First-principles data

Task: estimate the HSE06 result for Sb2S3 (R-3c).
Answer: computed minimum direct energy gap 1.623 eV
When Sb2S3 (Pnma) is measured, the smallest direct gap is 1.72 eV (single crystal, direct, optical absorption).

Task: estimate the HSE06 result for Mg2Cd5STe6 (Cm) (-1% uniaxial strain along [010]).
Answer: computed band-gap energy 1.73 eV